DFT results

r2SCAN predicts that tantalum dinitride (space group C2/m, no. 12) has a volume of 12.1 Å³ per atom.

r2SCAN predicts that SrMo2O4 (strontium molybdenum oxide) (space group P-1, no. 2) has a volume of 12.9 Å³ per atom.